Calculated properties

- methylated amorphous SiO2 (a model of SiOCH), with 2.8 Si-CH3 and 1.4 OH per nm², tricarbonyl(trimethylenemethane)ruthenium adsorbed on a full inhibitor layer of tris(dimethylamino)(methyl)silane (bound by SiMe(NMe2)3 + H* → SiC5H15N2* + C2H7N; 0.7 per nm²), 1.45 nm² cell: transition-state theory on r2SCAN+rVV10 (remark: not checked against measurements; one patch of a glass that a learned potential made; the slab may have a lower form; with estimated vibrations) log10 of the rate constant of molecular desorption in s⁻¹ (150 °C) 12.3